Simulation summary

CuSn in I4/mmm
functional: HSE06
electronic DOS in a window of about ±0.2 eV centered on the Fermi energy: 0.282 states/eV per atom
average Fermi velocity: 12.40 10⁵ m/s